Compound	Space group	Method	Remark	Alloy formation enthalpy from the Cm parent compounds NbW$_{2}$S$_{3}$Te$_{3}$ and NbW$_{2}$S$_{3}$Se$_{3}$ [meV atom⁻¹]
NbW$_{2}$S$_{3}$Te$_{2}$Se	Cm	HSE06+D3(BJ)	doubtful: it includes the strain energy of another functional's geometry	2.725